Cu (111), bare, RuO4 adsorbed on a full inhibitor layer of 3-hexyne (bound by hexyne → C6H9* + ½ H2; 2.7 per nm²), less one molecule per cell,, in-plane cell area 1.48 nm² / optB88-vdW//r2SCAN+rVV10 (remark: not checked against measurements) / adsorption energy for molecular (undissociated) adsorption, negative if favourable: -2.64 eV
β-Si3N4 (P63/m), Hf on Si's site, charge -1, spin 1/2, about Cs symmetry, nucleus: Si with 4 N at 1.72 to 1.74 Å, 4.6 Å from the atom with the most spin / DD-PBE0 on HSE06 geometries / atomic spin population (Voronoi partitioning): 0.020 electrons
CCHO* + O* → CCO* + OH* on Ru(10-11) / harmonic transition-state theory on rev-vdW-DF2 (remark: this method missed its lab check on barriers) / log10(k_f/s⁻¹) at 200 °C, per site at unit coverages: -2.0 / log10(k_f/s⁻¹) at 300 °C, per site at unit coverages: 0.9 / log10(k_f/s⁻¹) at 400 °C, per site at unit coverages: 2.9 / log₁₀(k_−1/s⁻¹), reverse step, per site with θ = 1 for each reacting adsorbate, T = 300 °C: 1.8
(0001)-oriented wurtzite-type GaN between N-terminated WN(0001) electrodes at zero bias, 8 cation monolayers, NiAs-structured WN epitaxially strained to the film, atomically sharp interfaces, single domain, layers counted from the interface P points away from / r2SCAN+rVV10 (remark: not checked against measurements; an electrode reconstructed) / mean Bader charge per cation in cation plane 1: 1.59 e / mean Bader charge per cation in cation plane 2: 1.61 e / mean Bader charge per cation in cation plane 3: 1.62 e / mean Bader charge per cation in cation plane 4: 1.62 e / mean Bader charge per cation in cation plane 5: 1.62 e / mean Bader charge per cation in cation plane 6: 1.62 e
monoclinic hafnium dioxide, substitutional Pd on the Hf site (Pd_Hf), spin magnetic moments of 2 and 1 μB in charge states +2 and +1, respectively / HISS + one-dimensional multiphonon theory with HSE06 coupling (remark: the host also self-traps holes; such values missed their lab check badly, and real capture can be far faster) / σ_p (direct multiphonon, 300 K, q = +1): 6.8e-18 cm²
elemental silicon (Si), interstitial C atom (C_i), charge +1, spin 1/2, about C2v symmetry, nucleus: C with 3 Si at 1.77 to 1.85 Å, part of the defect and with the most spin / r2SCAN on HSE06 geometries / atomic spin population (Voronoi partitioning): 0.538 electrons
a rearranged form of amorphous SiO2 with F, after adsorbing 4.1 HF per nm², 1.45 nm² cell / r2SCAN+rVV10 (remark: a rebuilt layer, which a real surface needn't reach; one patch of a glass that a learned potential made) / mean net atomic charge (Bader) of added F with 1 Si neighbours: -0.86 e / average F-Si distance for added F with 1 bonded Si neighbors: 1.572 Å
a-Al2O3 with a surface OH coverage of 7.2 per nm², reaction O-H* + AlMe2(OiPr) → O-AlMe2* + iPrOH (AlMe2(OiPr) = isopropoxodimethylaluminium) at a full inhibitor layer of acetic acid (bound by AcOH + OH* → C2H3O2* + H2O; 5.4 per nm²), in-plane cell area 1.11 nm² / optB88-vdW//r2SCAN+rVV10 (remark: not checked against measurements; one patch of a glass that a learned potential made; the reference layer relaxed to a lower form; the slab has a lower form) / transition-state energy relative to the separated reactants: 1.01 eV / activation barrier relative to the adsorbed state: 2.54 eV / ΔE‡ shift of the TS level by the inhibitor (inhibited − uninhibited, best site on each): 3.42 eV / reaction energy from the separated reactants to the adsorbed products: 0.59 eV / overall reaction energy, separated reactants to separated products: 0.54 eV
Rh (Fm-3m), under a constant hydrostatic tension of 2 GPa, in shear on (111) along [11-2], other stresses relaxed, stress and strain counted from the hydrostatic state / r2SCAN / length of the most stretched Rh–Rh bond at 14% shear strain: 2.897 Å / length of the most stretched Rh–Rh bond at 17.5% shear strain: 2.959 Å
α-GeTe (R3m), Er on Ge's site / DD-RSH-CAM / d_min(Er–Te), q = +1: 3.05 Å / off-center distance of the Er dopant, charge state +1: 0.32 Å
wurtzite GaN with 8.33% Be and 8.33% Si on the cation sublattice, zero external stress, random alloy modelled by one Ga40Be4Si4N48 SQS, no domain walls / HSE06 (remark: not checked against measurements) / elastic stiffness C11: 377 GPa / elastic stiffness C12: 132 GPa / elastic stiffness C13: 96 GPa / elastic stiffness C33: 399 GPa / elastic stiffness C44: 104 GPa
interstitial Sn impurity in hydrogenated silicon nitride dielectric (amorphous SiN:H, [H] = 20 at.%), ensemble mean over amorphous models, lowest-energy site in each / r2SCAN+rVV10 on r2SCAN geometries (remark: not checked against measurements; the glass is a bond-switching model; the guest binds to a flaw of the glass in some cells; inside a band) / (+4/+2) transition level above the valence band: -0.42 eV